Simulation summary

compound  space group  functional  remark  energy of formation [eV/atom]
Li3AgCl4  R-3m  DFT-PBE  doubtful: it includes the strain energy of another functional's geometry  -1.5